Computed values

r²SCAN+U gives Ge2VO6 [P42/mnm] a G-modulus of 149 GPa and a Young's modulus of 374 GPa.
r²SCAN+U+rVV10 gives NaNi2CoO6 [Cm] a V/N of 11.1 Å^3/atom.
r2SCAN predicts that monoclinic Si9O4N6 [Cm, monoclinic] has a ρ of 2.67 g/cm3, a ΔE vs. competing phases of 61 meV atom⁻¹ and a cohesive energy per atom of 5.94 eV/atom.
r2SCAN gives tetragonal V4Tc [I4/m, tetragonal] a magnetization M of 0.00 μB per atom.
r²SCAN+rVV10 predicts that Y8Bi7Te9 [Pmm2] has a magnetization M of 0.00 μB per atom.
r²SCAN+rVV10 predicts that triclinic KB2C4N [P1, triclinic] has a magnetization M of 0.00 μB per atom.
G0W0 from r²SCAN gives ErMoO4Cl [C2/m] (remark: 4f levels left out) a computed G0W0 band gap of 5.38 eV.
r2SCAN predicts that Zr4BN [P4122] has a computed energy band gap of 0.00 eV.
r2SCAN gives hexagonal NiSn [P63/mmc, hexagonal] a bulk elastic modulus of 126 GPa.
r2SCAN gives NbCoAl [Pnma] a ρ of 7.02 g/cm3, a ΔE vs. competing phases of 78 meV atom⁻¹, a cohesive energy per atom of 5.29 eV/atom and an electronic density of states at the Fermi level N(EF) of 0.66 per eV per atom.
r²SCAN+rVV10 predicts that the (102) surface plane of tetragonal ordered In0.25Ga0.25Al0.5Sb [I-42m, tetragonal] has a surface formation energy of 0.69 J/m².
r2SCAN gives a neutral N vacancy (V_N) in orthorhombic Gd2MnN3 [Immm, orthorhombic] (N-rich conditions) a ΔEf of 1.26 eV.